Simulation summary

Q: What does hybrid DFT (HSE06) give for vanadium on S's site in free-standing monolayer 2H-WS2 (remark: a hybrid suits the metal reservoir poorly; a lower bound, as the guest's own compounds aren't counted; not checked against measurements)?
A: The formation energy when neutral (W-rich, with V from bcc V) is 2.09 eV and the formation energy when neutral (S-rich, with V from bcc V) is 3.46 eV.